First-principles data

When Nb₂Ta₈Zr (C2/m) is calculated with r2SCAN, the electric field gradient V_zz at Zr is 5.06 ×10²¹ V/m², the asymmetry parameter η of the Zr EFG tensor is 0.09, the modulus of the zirconium nuclear quadrupole coupling e²Qq/h is 21.5 MHz, the max. NQR freq. (Zr) is 6.45 MHz, the electric field gradient V_zz at Nb is 1.04 ×10²¹ V/m² and the asymmetry parameter η of the Nb EFG tensor is 0.19.
We ran r²SCAN+rVV10 on Cl₃Na₂Tl (Pmc2₁) and found that its electric field gradient V_zz at Tl is -2.27 ×10²¹ V/m² and its asymmetry parameter η of the Tl EFG tensor is 0.12.